When tetragonal silver mercury gallium telluride AgHg2GaTe4 (space group I-42m) (-1.2% biaxial strain in the (001) plane) is calculated with BEEF-vdW, the energy relative to the unstrained cell is 1.059 meV/atom and the mean in-plane stress, positive in tension is -0.396 GPa. We ran revTPSS on tetragonal barium beryllium nitride Ba2BeN2 (space group I4/mmm) (+1.5% uniaxial strain along [100], other dimensions held) and found that its energy relative to the unstrained cell is 1.345 meV/atom and its uniaxial stress, positive in tension is 1.455 GPa. We ran MACE-MPA-0 (machine-learned potential) on monoclinic PbSSeSn (space group P2/m) (+0.8% biaxial strain in the (010) plane) and found that its energy relative to the unstrained cell is 0.885 meV/atom and its mean in-plane stress, positive in tension is 0.635 GPa. We ran r²SCAN on 2H-CSi (-4.5% uniaxial strain along [0001], other dimensions held) and found that its energy relative to the unstrained cell is 40.02 meV/atom and its uniaxial stress, positive in tension is -28.13 GPa.